- rhombohedral C₂CuNZr₄ in R-3m: r2SCAN reflectance at 450 nm 44 %, reflectance at 550 nm 50 %, reflectance at 633 nm 48 %, reflectance at 650 nm 47 %
- tetragonal OSc₂YZn in P4/mmm: r2SCAN reflectance at 450 nm 53 %, reflectance at 550 nm 54 %, reflectance at 633 nm 55 %, reflectance at 650 nm 56 %
- Mg2InBi in P21/m: r²SCAN+rVV10 reflectance at 450 nm 68 %, reflectance at 550 nm 64 %, reflectance at 633 nm 62 %, reflectance at 650 nm 62 %
- Hf2Ru5B4 in Pbam: r2SCAN reflectance at 450 nm 49 %, reflectance at 550 nm 49 %, reflectance at 633 nm 49 %, reflectance at 650 nm 49 %
- orthorhombic GaIr₆Sc₅ in Immm: r2SCAN reflectance at 450 nm 36 %, reflectance at 550 nm 52 %, reflectance at 633 nm 58 %, reflectance at 650 nm 59 %
- tetragonal Ca₃HfRh₄ in P4/mmm: r2SCAN reflectance at 450 nm 40 %, reflectance at 550 nm 53 %, reflectance at 633 nm 60 %, reflectance at 650 nm 62 %
- Zr4IrAg in P4/mmm: r2SCAN reflectance at 450 nm 58 %, reflectance at 550 nm 58 %, reflectance at 633 nm 59 %, reflectance at 650 nm 59 %
- tetragonal NiY₄Zn₃ in P4/mmm: r2SCAN reflectance at 450 nm 45 %, reflectance at 550 nm 44 %, reflectance at 633 nm 47 %, reflectance at 650 nm 48 %